When TlSbF₄ (P2₁/c, #14) is calculated with DFT-r2SCAN, the main Raman peak position is 518 cm-1, the percent of the area under the Raman spectrum due to the strongest band is 27, the Raman efficiency of the strongest peak is 98 ×10⁻⁹ per cm per sr, the total Raman scattering efficiency is 360 ×10⁻⁹ per cm per sr and the mean ε∞ is 3.05.